Calculated properties

Q: What does r²SCAN+SOC give for a neutral S vacancy defect (v_{S}) (site 9 of 9) in a sheet of HfSn4S9Se (30-atom cell, from the pure elements) (remark: doubtful: it includes the strain energy of another functional's geometry)?
A: The E_f is 1.98 eV.